We ran PET-OMat-S+D3(BJ) (machine-learned potential) on rhombohedral Tl2Ga2Se3Te (R3m) ((0001) biaxial strain, ε = +0.8%) and found that its min. optical phonon freq. at Γ (imag. as negative) is 19.32 cm-1.